Ga3 Ge2 Nd3 O10 S3 (P-62c), single point on the r2SCAN geometry by G0W0 and the Bethe-Salpeter equation, for the lowest exciton, which may be dark or indirect (remark: 4f levels left out) → calculated optical bandgap (Eg^opt) 5.01 eV